According to PBEsol, Ni incorporated on the Hf sublattice in monoclinic HfO2 in P2_1/c (charge state -2, 2 unpaired electrons) has a separation between nickel and its 4th closest neighboring oxygen atom of 2.15 Å, a bond-stretching force constant k between Ni and its 4th closest O atom of 0.2 eV/Å², a separation between nickel and its 5th closest neighboring oxygen atom of 2.27 Å, a bond-stretching force constant k between Ni and its 5th closest O atom of -1.4 eV/Å², a separation between nickel and its 6th closest neighboring oxygen atom of 2.27 Å and a bond-stretching force constant k between Ni and its 6th closest O atom of -0.9 eV/Å².